First-principles data

Calculations on Te$_3$SeO$_8$(001) covered by niobium pentoxide (001) with r2SCAN+rVV10 yield a work of separation of 0.648 J/m², a shortest distance across of 2.22 Å and an interface dipole of 1.53 eV.